Calculated properties

Pd₂₅Ge₉ (P3̄, trigonal), antimony substitutional on germanium (8-fold site), sublattice concentration 1/9 | DFT-r2SCAN | substitution energy E_sub 0.27 eV
antiperovskite Sr₃NBi, germanium substitutional on nitrogen, sublattice concentration 1/7 | BEEF-vdW (remark: doubtful: it includes the strain energy of another functional's geometry) | substitution energy E_sub 2.58 eV
HfZrTa2Se8 (Cm), Br substituting for Se (site 6 of 8), 1 in 16 | r2SCAN+rVV10 | substitution energy E_sub -0.34 eV
LaPd2Ge (Pnma), Cd substituting for Pd, 1 in 16 | GAM (remark: doubtful: it includes the strain energy of another functional's geometry) | substitution energy E_sub 1.45 eV
ordered InP₀.₅As₀.₂₅Sb₀.₂₅ (I4̄, tetragonal), silicon substitutional on phosphorus (site 1 of 2), sublattice concentration 1/10 | DFT-PBEsol | substitution energy E_sub 1.39 eV
stannite-type CZGS, bismuth substitutional on copper, sublattice concentration 1/10 | r2SCAN+D3(BJ)-ATM+SOC (remark: doubtful: it includes the strain energy of another functional's geometry) | substitution energy E_sub 3.88 eV
InZr₂N (P6₃/mmc, hexagonal), selenium substitutional on nitrogen, sublattice concentration 1/8 | r2SCAN+D3(BJ) | substitution energy E_sub 3.34 eV
CrFe2AlB4 (Pmmm), Zn substituting for Al, 1 in 4 | PET-OMat-S (machine-learned potential) | substitution energy E_sub 0.67 eV
Al6C3N2 (R-3m), Se substituting for N, 1 in 8 | DFT-r2SCAN | substitution energy E_sub 3.36 eV
Ni₂Ir (I4/mmm, tetragonal), copper substitutional on nickel, sublattice concentration 1/18 | optB86b-vdW (remark: doubtful: it includes the strain energy of another functional's geometry) | substitution energy E_sub 0.21 eV
stibnite antimony(III) sulfide (Pnma, orthorhombic), arsenic substitutional on sulfur (3-fold site), sublattice concentration 1/24 | r2SCAN+D3(BJ) | substitution energy E_sub 1.79 eV
ordered Cd₀.₈Hg₀.₂S₀.₆Te₀.₄ (Cm, monoclinic), antimony substitutional on tellurium (site 1 of 2), sublattice concentration 1/6 | DFT-r2SCAN | substitution energy E_sub 1.57 eV
Ti2Pt3Zn2 (R-3m), Ga substituting for Zn, 1 in 8 | DFT-PBEsol | substitution energy E_sub -0.11 eV
PbSe₂ (lead diselenide) (I4/mcm, tetragonal), manganese substitutional on lead, sublattice concentration 1/8 | rMS-RPBEl | substitution energy E_sub 0.32 eV
PtTiSTe₃ (P3m1, trigonal), phosphorus substitutional on sulfur, sublattice concentration 1/4 | DFT (LDA) (remark: doubtful: it includes the strain energy of another functional's geometry) | substitution energy E_sub 1.33 eV
La₂MgGeO₆ (R3̄, rhombohedral), iron substitutional on magnesium, sublattice concentration 1/4 | DFT-HSE06 | substitution energy E_sub 2.74 eV